Calculated properties

[r²SCAN] ZrTi3N4 (space group Cmmm, orthorhombic), uniaxial [100] strain of +2%: volume = 10.4 Å³ per atom
[PW91] SiIn (space group I-4m2, tetragonal): density of states within about 0.2 eV of the Fermi level = 0.525 states/eV per atom, mean Fermi velocity = 9.901 10⁵ m/s
[GGA-PBEsol] ZrSi5N8 (space group R-3m, rhombohedral): elastic Debye temperature = 1007 K
[GGA-PBEsol] Ca2RuO4 (space group Cmce, orthorhombic), ε_biax = +2% in the (001) plane: computed band gap = 0.00 eV
[HSEsol] cubic double perovskite Sr2MnWO6 (space group Fm-3m, cubic): computed band gap = 1.68 eV
[LAK] InGaSe2, free-standing 2D crystal: computed smallest direct gap = 1.939 eV
[LDA] Ba2RuTaO6 (space group Fm-3m) (remark: doubtful: it includes the strain energy of another functional's geometry): formation energy = -2.88 eV per atom
[MACE-MPA-0 (machine-learned potential)] Al5NP2As2 (space group R3m): bulk modulus = 91 GPa
[PET-OMat-S (machine-learned potential)] PdCoPt3Ni3 (space group Pmm2, orthorhombic) (remark: without LO-TO splitting): highest zone-center phonon frequency = 239 cm⁻¹
[LDA] SnC3Si (space group R3m): lattice constant a = 3.190 Å, lattice constant c = 39.17 Å, density = 5.277 g/cm³, mean distance to the nearest neighbour = 1.848 Å, shortest distance from Si to its first shell of neighbours = 1.829 Å, longest distance from Si to its first shell of neighbours = 1.950 Å
[r²SCAN] TiS2, free-standing 2D crystal: mean in-plane Young's modulus of the sheet = 84.16 N/m
[GGA-PBE] Hf2Zr3O10 (space group R-3m, rhombohedral), ε_biax = +1.5% in the (11-20) plane: volume = 11.2 Å³ per atom